Simulation summary

formula & symmetry & method & result \\
\hline
PdBrCl & C2/m & HSE & calculated band gap 2.0 eV \\
Na$_8$Fe$_2$Bi$_7$As$_2$ & I4/mmm & r²SCAN & formation energy -0.3 eV/atom \\
CeFe4Sb12 & Im-3 & r²SCAN & density 7.95 g/cm³; energy above competing phases 47 meV/atom; cohesive energy 3.25 eV/atom; states at Fermi level 0.22 per eV per atom \\
Tm$_2$O$_2$(CN$_2$) & P$\bar{3}$m1 & r²SCAN & density 7.37 g/cm³; energy above competing phases -60 meV/atom \\